{"formula": "trigonal Cd3Mg3S3TeSe2", "sg": "P31m", "xc": "PBE", "K0 [GPa]": 47}
{"formula": "B2 AuMg", "case": "neutral Au monovacancy, supercell of 32 atoms", "xc": "PBE", "electronic DOS in a window of about ±0.4 eV centered on the Fermi energy [states/eV per atom]": 0.292}